| crystal | space group | system | method | remark | Voronoi atomic spin population ρ [electrons] |
|---|---|---|---|---|---|
| monoclinic HfO2 | P21/c | S on O's site next to Ti on Hf's site, charge -2, spin 1, on the O site with 3 Hf at a mean 2.08 Å, about C1 symmetry, nucleus: Ti with 6 O at 2.16 to 2.31 Å and 1 S at 2.33 Å, part of the defect and with the most spin | r2SCAN on HSE06 geometries | - | 1.478 |
| 4H-silicon carbide | - | nearest-neighbor Al$_{\mathrm{Si}}$–Ge$_{\mathrm{Si}}$ pair, 4H polytype, charge 0, spin 1/2, on the hexagonal site of Si and the hexagonal site of Si, about C1 symmetry, nucleus: C with 3 Si at 1.88 Å and 1 Ge at 1.98 Å, 6.3 Å from the atom with the most spin | r2SCAN on HSE06 geometries | probably depends on the cell's size | 0.065 |